With rev-vdW-DF2, we obtain for orthorhombic NbV2Si6 [C222] (remark: doubtful: it includes the strain energy of another functional's geometry) an enthalpy of formation of -0.4 eV atom⁻¹.
With vdW-DF3-opt2, we obtain for InGa3P2Bi2 [Pm] (remark: doubtful: it includes the strain energy of another functional's geometry) an enthalpy of formation of 0.0 eV atom⁻¹.
With vdW-DF-C09, we obtain for orthorhombic Mg6HgO7 [Immm] (remark: doubtful: it includes the strain energy of another functional's geometry) an enthalpy of formation of -2.7 eV atom⁻¹.
Calculations on Gd2AsN [P4/mmm] with PET-OMat-S (machine-learned potential) yield an enthalpy of formation of -1.2 eV atom⁻¹.
With DFT (LDA), we obtain for trigonal CaAu2Se2 [P-3m1] an enthalpy of formation of -0.6 eV atom⁻¹.
Calculations on monoclinic La2GaCu3O6 [C2/m] with vdW-DF-cx yield an enthalpy of formation of -2.0 eV atom⁻¹.
With PET-MAD-S 1.6 (machine-learned potential), we obtain for tetragonal Ba2PtSe [P4/mmm] an enthalpy of formation of -1.5 eV atom⁻¹.
With GAM, we obtain for hexagonal LaCaNi4In2 [P-6m2] (remark: doubtful: it relaxed to a cell whose proportions differ from the given one's by over 8%) an enthalpy of formation of -0.1 eV atom⁻¹.
With DFT-r2SCAN, we obtain for trigonal HfZr2O6 [P-31m] an enthalpy of formation of -3.6 eV atom⁻¹.
Calculations on tetragonal RuIr3 [I4/mmm] with PET-MAD-S 1.6 (machine-learned potential) yield an enthalpy of formation of 0.0 eV atom⁻¹.
Calculations on monoclinic PbGe3Se2Te2 [Cm] with DFT (LDA) (remark: doubtful: it includes the strain energy of another functional's geometry) yield an enthalpy of formation of -0.2 eV atom⁻¹.
With DFT-PBEsol, we obtain for cubic BaCa3Pd [Pm-3m] an enthalpy of formation of -0.3 eV atom⁻¹.
With WC, we obtain for tetragonal LaAgO [P4/nmm] an enthalpy of formation of -2.0 eV atom⁻¹.
Calculations on orthorhombic Zr3Mg [Pmmm] with optB86b-vdW yield an enthalpy of formation of 0.0 eV atom⁻¹.
Calculations on rhombohedral Ce2TiAlO6 [R-3] with DFT-HSE06 (remark: doubtful: it includes the strain energy of another functional's geometry) yield an enthalpy of formation of -3.6 eV atom⁻¹.
Calculations on monoclinic KLiPdO2 [C2/m] with DFT-PBEsol yield an enthalpy of formation of -1.1 eV atom⁻¹.
With DFT-r2SCAN, we obtain for tetragonal TiNbCN [P4mm] an enthalpy of formation of -1.2 eV atom⁻¹.
Calculations on Rb2NaLiZn2Se4 [C222] with PET-OMat-S (machine-learned potential) yield an enthalpy of formation of -1.0 eV atom⁻¹.
Calculations on orthorhombic CsZnI3 [Cmc2_1] with MS-B86bl (remark: doubtful: it includes the strain energy of another functional's geometry) yield an enthalpy of formation of -1.0 eV atom⁻¹.
With DFT (LDA), we obtain for AuGaSe2O8 [C2/m] an enthalpy of formation of -1.0 eV atom⁻¹.
Calculations on HfMoN2 [P-6] with r2SCAN-L yield an enthalpy of formation of -1.2 eV atom⁻¹.
With DFT-PBEsol, we obtain for Mg3Al [Pm-3m] an enthalpy of formation of 0.0 eV atom⁻¹.
With DFT-r2SCAN, we obtain for tetragonal Nb2PdNiZn2In2 [P-4m2] an enthalpy of formation of 0.0 eV atom⁻¹.
With SevenNet-l3i5 (machine-learned potential), we obtain for orthorhombic CaMn2NAs [Cmcm] an enthalpy of formation of -0.6 eV atom⁻¹.